Computed values

Compound, Case, Method, Remark, d(H–C) of the reacting pair at the TS [Å], d(Ru–N) of the reacting pair at the TS [Å], d(N–H) of the reacting pair at the TS [Å], "Reacting Ru-C distance at the transition state, shortest of 5 [Å]", Longest reacting Ru–C distance at the TS (of 5) [Å]
bare Ru(0001), "reaction [C4H9N]H* + Ru(EtCp)2 → [C4H9N]Ru(EtCp)* + EtCpH (Ru(EtCp)2 = bis(ethylcyclopentadienyl)ruthenium) at a full inhibitor layer of butylamine (bound by BuNH2 → C4H10N* + ½ H2; 2.5 per nm²), 1.57 nm² cell", r²SCAN+rVV10, an unconfirmed saddle, 1.27, 2.07, 1.47, 2.15, 3.06